WVO4 (Pmn21) was studied in DFT (PBEsol) (remark: doubtful), where its V/N equals 10.4 Å³ per atom.
A neutral vacancy on the gallium sublattice (V(Ga)) (site 1 of 2) in InGaN2 (Pc) (supercell size: 32 atoms, reference: pure elements) was studied in MS0 (remark: doubtful: it includes the strain energy of another functional's geometry), where its defect formation enthalpy ΔH_f equals 6.43 eV.
A neutral vacancy on the gallium sublattice (V(Ga)) (site 2 of 3) in InGa3AsSb3 (Pmm2) (simulation box of 32 atoms) was studied in HSE06 hybrid DFT, where its calculated gap between the highest occupied and lowest unoccupied levels equals 0.000 eV.
Within SCAN, AgAuSn8 (C222) is found to have a density of electronic states g(E) within roughly 0.4 eV on either side of the Fermi level of 0.405 states/eV per atom.